Calculated properties

bare molybdenum(110), inhibitor layer of CF3C2H4SH (bound by CF3C2H4SH → C3H4SF3* + ½ H2), 0.7 molecules per nm² in a 1.54 nm² surface cell | r2SCAN+rVV10 (remark: its electronic state is in doubt) | A_vdW/A_surface, with A_vdW the area covered by the molecules' van der Waals spheres: 0.18 | largest opening diameter: 9.1 angstrom | mean molecular height above the surface, measured to the topmost atom: 5.1 angstrom
amorphous SiO2 with 4.1 OH per nm², full inhibitor layer of 1,3-dimethylimidazol-2-ylidene (bound by IMe + H* → C5H9N2*), 1.45 nm² cell, 0.7 molecules per nm² | r2SCAN+rVV10 (remark: one more molecule would fit; one patch of a glass that a learned potential made; the slab has a lower form) | A_vdW/A_surface, with A_vdW the area covered by the molecules' van der Waals spheres: 0.25 | largest opening diameter: 9.8 angstrom | mean molecular height above the surface, measured to the topmost atom: 2.6 angstrom
bare tungsten(110), full inhibitor layer of butylphosphonic acid (bound by BuPO3H2 → PC4H10O3* + ½ H2), 5.4 molecules per nm² in a 1.48 nm² surface cell | r2SCAN+rVV10 (remark: its electronic state is in doubt; some protons have moved) | A_vdW/A_surface, with A_vdW the area covered by the molecules' van der Waals spheres: 1 | largest opening diameter: 0.1 angstrom | mean molecular height above the surface, measured to the topmost atom: 8.8 angstrom
pristine (100) surface of TiN, inhibitor layer of imidazole (bound by imidazole → C3H3N2* + ½ H2), 0.6 molecules per nm² in a 1.78 nm² surface cell | r2SCAN+rVV10 | A_vdW/A_surface, with A_vdW the area covered by the molecules' van der Waals spheres: 0.15 | largest opening diameter: 12.4 angstrom | mean molecular height above the surface, measured to the topmost atom: 3.2 angstrom